Calculated properties

[r²SCAN] InAl₃P₃As (Pmm2), -0.75% biaxial strain in the (001) plane: lowest ω_opt(Γ) (< 0 if imaginary) = 74.70 1/cm, orientationally averaged electronic relative permittivity εr,∞ = 8.024, long-wavelength index of refraction (isotropic average) = 2.833